First-principles data

Q: What does r2SCAN on r2SCAN+rVV10 geometries give for adsorbed atomic S on amorphous HfO2 with 6.7 OH per nm² (coverage 0.84 per nm²) (remark: one small patch, and a learned potential made the glass; a bond of the surface opens)?
A: The ΔE_vac (adsorbate-covered minus adsorbate-free surface) is 0.07 eV.